Q: What does r2SCAN+D3(BJ)-ATM give for a neutral O interstitial in Hg3SeTe2 (space group P3m1) (36-atom cell, from the pure elements) (remark: doubtful: it includes the strain energy of another functional's geometry)?
A: The defect formation enthalpy ΔH_f is -0.1 eV.

Q: What does BEEF-vdW give for Ag2Cu (space group Fmmm)?
A: The average DOS within approximately ±0.2 eV of the Fermi level is 0.265 states/eV per atom.

Task: estimate the HSE12s result for selenium replacing iodine (site 2 of 4) in monoclinic CdI3 (space group No. 5) (1 in 36).
Answer: computed HOMO-LUMO energy gap ΔE_HL 1.483 eV, total spin magnetic moment of the cell 1 μB and maximum atom-resolved spin moment 0.517 μB

Q: What does r2SCAN+rVV10 give for tetragonal Cu12Nb2Ti (space group No. 87)?
A: The average DOS within approximately ±0.4 eV of the Fermi level is 0.542 states/eV per atom.

Q: What does hybrid DFT (HSE06) give for a neutral Sr-on-Sn antisite (5-fold site) in Sr2Au4AgSn3 (space group P-4m2) (30-atom cell, from the pure elements) (remark: doubtful: it includes the strain energy of another functional's geometry)?
A: The defect formation enthalpy ΔH_f is 0.7 eV.

Task: estimate the PBEsol+DMFT result for tetragonal Al5Cu3NiCo (space group No. 99).
Answer: largest lasting magnetic moment of any d shell in the paramagnetic regime 0.309 μB and maximum equal-time d-shell moment 1.322 μB

Task: estimate the DFT (r2SCAN) result for the (100) tetragonal PtHfSr surface (space group No. 129) (11.7 Å film).
Answer: average DOS within approximately ±0.2 eV of the Fermi level 1.142 states/eV per atom

Task: estimate the DFT (LDA) result for the (10-11) hexagonal MoTa2N3 surface (space group No. 189) (9.7 Å film) (remark: doubtful: it includes the strain energy of another functional's geometry).
Answer: surface formation energy 2.4 J/m^2